Calculations on tetragonal YHg$_2$Ga$_2$ (I4/mmm, No. 139) with MS-PBEl yield a density of states within about 0.2 eV of the Fermi energy of 0.205 states/eV per atom.
Calculations on orthorhombic Rh$_2$NiCuAl$_4$ (Amm2, No. 38) (P = 20 GPa) with r²SCAN yield a density of states within about 0.2 eV of the Fermi energy of 0.336 states/eV per atom.
Calculations on cubic Ba$_2$ZrTaO$_6$ (Fm-3m, No. 225) with GGA-PBEsol yield a density of states within about 0.2 eV of the Fermi energy of 0.195 states/eV per atom, a Voigt–Reuss–Hill shear modulus of 93.01 GPa, an E$_{Hill}$ of 237.6 GPa, a C$_{11}$ of 351.4 GPa, a C$_{12}$ of 90.59 GPa and a C$_{44}$ of 73.99 GPa.
Calculations on tetragonal Mn$_4$CoAl$_5$ (P4/mmm, No. 123) (biaxial ε$_∥$ = +1%, (001) plane) with SOGGA11 yield a density of states within about 0.2 eV of the Fermi energy of 0.514 states/eV per atom, a spin polarization P close to the Fermi level of -27.93 % and a highest spin magnetic moment among all atomic sites of 2.262 Bohr magnetons.
With LDA, we obtain for hexagonal YSiGe (P6$_3$/mmc, No. 194) (remark: doubtful) a density of states within about 0.2 eV of the Fermi energy of 0.492 states/eV per atom.
Calculations on tetragonal WCo$_2$Ni (P4/mmm, No. 123) (+2.4% axial strain along [001] at fixed cross-section) with BEEF-vdW (remark: doubtful: the average over energy may be far from the value at the Fermi level itself, and can even change the other way) yield a density of states within about 0.2 eV of the Fermi energy of 0.632 states/eV per atom.
With rev-vdW-DF2, we obtain for tetragonal MoTi$_4$N$_5$ (I4/mmm, No. 139) (cell parameters taken from HfTi$_4$N$_5$) a density of states within about 0.2 eV of the Fermi energy of 0.470 states/eV per atom.
Calculations on orthorhombic TiPd martensite (-3.6% uniaxial strain parallel to [100]) with GGA-PBEsol yield a density of states within about 0.2 eV of the Fermi energy of 1.204 states/eV per atom, an average electron speed at the Fermi level of 2.786 10⁵ m/s, an energy difference ΔE with respect to the unstrained lattice of 11.07 meV per atom and a tension-positive uniaxial stress of -6.804 GPa.
Calculations on tetragonal LaPt$_5$As (P4/mmm, No. 123) with GGA-PBEsol yield a density of states within about 0.2 eV of the Fermi energy of 0.365 states/eV per atom, a Voigt–Reuss–Hill shear modulus of 41.18 GPa, an E$_{Hill}$ of 114.8 GPa, a C$_{11}$ of 230.5 GPa, a C$_{12}$ of 184.4 GPa and a C$_{13}$ of 136.9 GPa.
Calculations on cubic Ni$_2$CuSn (Fm-3m, No. 225) (+3% axial strain along [110] at fixed cross-section) with r²SCAN+SOC yield a density of states within about 0.2 eV of the Fermi energy of 0.544 states/eV per atom, an average electron speed at the Fermi level of 6.179 10⁵ m/s, an energy difference ΔE with respect to the unstrained lattice of 8.983 meV per atom and a tension-positive uniaxial stress of 7.166 GPa.
With MVS, we obtain for CeOBiS2 (P4/nmm) a density of states within about 0.2 eV of the Fermi energy of 1.696 states/eV per atom, a spin polarization P close to the Fermi level of 88.12 % and a highest spin magnetic moment among all atomic sites of 0.839 Bohr magnetons.
Calculations on tetragonal CoNi$_3$ (I4/mmm, No. 139) (cell parameters taken from PtNi$_3$) with GGA-PBEsol yield a density of states within about 0.2 eV of the Fermi energy of 1.542 states/eV per atom, a spin polarization P close to the Fermi level of -77.24 %, a Voigt–Reuss–Hill shear modulus of 78.05 GPa, an E$_{Hill}$ of 194.3 GPa, a C$_{11}$ of 195.6 GPa and a C$_{12}$ of 91.22 GPa.
With WC, we obtain for hexagonal Co$_2$Si (dicobalt silicide) (P6$_3$/mmc, No. 194) a density of states within about 0.2 eV of the Fermi energy of 0.898 states/eV per atom.
Calculations on tetragonal CaCoNiGa$_2$ (P4$_2$/mmc, No. 131) (cell parameters taken from CaCoNiSi$_2$) with HSE yield a density of states within about 0.2 eV of the Fermi energy of 0.370 states/eV per atom.
Calculations on tetragonal Ti$_2$Cu$_3$ (I4/mmm, No. 139) with HSE yield a density of states within about 0.2 eV of the Fermi energy of 0.408 states/eV per atom, a spin polarization P close to the Fermi level of -13.88 % and a highest spin magnetic moment among all atomic sites of 0.616 Bohr magnetons.
Calculations on La3Pt2AuIn3 (P-62m) with PBEsol+SOC yield a density of states within about 0.2 eV of the Fermi energy of 0.644 states/eV per atom.
With GGA-PBEsol, we obtain for TaNbS5 (Pm) a density of states within about 0.2 eV of the Fermi energy of 0.561 states/eV per atom.
Calculations on monoclinic Sn$_3$Te$_4$ (C2/m, No. 12) with WC yield a density of states within about 0.2 eV of the Fermi energy of 0.545 states/eV per atom.
Calculations on tetragonal Ti$_2$FePt (P4/mmm, No. 123) with vdW-DF2 yield a density of states within about 0.2 eV of the Fermi energy of 0.942 states/eV per atom and an average electron speed at the Fermi level of 2.705 10⁵ m/s.
Calculations on Ti4CrFe3 (P4/mmm) with r²SCAN-L yield a density of states within about 0.2 eV of the Fermi energy of 0.658 states/eV per atom.
With HSE, we obtain for rhombohedral Ta$_2$Nb$_3$Ti$_2$ (R-3m, No. 166) a density of states within about 0.2 eV of the Fermi energy of 1.149 states/eV per atom.
With TASK, we obtain for CrCo7 (P4/mmm) (+3% biaxial strain in the (001) plane) a density of states within about 0.2 eV of the Fermi energy of 1.035 states/eV per atom, a spin polarization P close to the Fermi level of -35.92 % and a highest spin magnetic moment among all atomic sites of 2.798 Bohr magnetons.
Calculations on tetragonal NiO (nickelous oxide) (I4/m, No. 87) with BLYP yield a density of states within about 0.2 eV of the Fermi energy of 0.893 states/eV per atom.
Calculations on NiPtCoSi6 (P3m1) with WC yield a density of states within about 0.2 eV of the Fermi energy of 0.187 states/eV per atom.
With WC, we obtain for Ca2NiGa3Al4 (P-4m2) a density of states within about 0.2 eV of the Fermi energy of 0.374 states/eV per atom.
Calculations on orthorhombic Co$_2$Au$_3$In$_2$Bi (Pmm2, No. 25) (P = 8 GPa) with GGA-PBEsol yield a density of states within about 0.2 eV of the Fermi energy of 0.885 states/eV per atom, a spin polarization P close to the Fermi level of -52.88 % and a highest spin magnetic moment among all atomic sites of 1.250 Bohr magnetons.
With r²SCAN, we obtain for tetragonal Ba$_2$Ga$_3$Al$_4$Ge (P-4m2, No. 115) (biaxial ε$_∥$ = +1.5%, (001) plane) a density of states within about 0.2 eV of the Fermi energy of 0.216 states/eV per atom, an energy difference ΔE with respect to the unstrained lattice of 3.401 meV per atom and a mean in-plane stress σ$_∥$ (positive = tensile) of 1.564 GPa.
With MS-PBEl, we obtain for trigonal SrLaPt$_2$P$_2$ (P-3m1, No. 164) (biaxial ε$_∥$ = +2%, (0001) plane) a density of states within about 0.2 eV of the Fermi energy of 0.216 states/eV per atom, an energy difference ΔE with respect to the unstrained lattice of 13.69 meV per atom and a mean in-plane stress σ$_∥$ (positive = tensile) of 4.989 GPa.
Calculations on trigonal Hf$_3$S$_2$Te$_4$ (P3m1, No. 156) with HSE06+D3(BJ) yield a density of states within about 0.2 eV of the Fermi energy of 0.091 states/eV per atom.
Calculations on monoclinic ordered CaAuGa$_{1.5}$Al$_{0.5}$ (Cm, No. 8) (P = 2 GPa) with GGA-PBEsol yield a density of states within about 0.2 eV of the Fermi energy of 0.305 states/eV per atom.
With MVS, we obtain for rhombohedral Zr$_2$Mo$_2$C$_3$ (R-3m, No. 166) a density of states within about 0.2 eV of the Fermi energy of 0.438 states/eV per atom.
Calculations on cubic MoCr$_4$Al (F-43m, No. 216) with revTPSS yield a density of states within about 0.2 eV of the Fermi energy of 0.587 states/eV per atom.